r2SCAN+rVV10 run on bare TiN(100) surface, reaction Ru(dmbd)(CO)3 → Ru(dmbd)(CO)2* + CO* (Ru(dmbd)(CO)3 = tricarbonyl(2,3-dimethylbutadiene)ruthenium) at a full inhibitor layer of butanethiol (bound by BuSH → C4H9S* + ½ H2; 5.6 per nm²), less one molecule per cell,, 1.78 nm² supercell (remark: not checked against measurements; a spectator ligand has slipped on or left its metal; from a constrained structure, not a true saddle; its electronic state is in doubt; other bonds change too; the inhibitors move aside, over an unknown barrier; the reference layer relaxed to a lower form) finished: activation barrier (from the adsorbed state) = 2.72 eV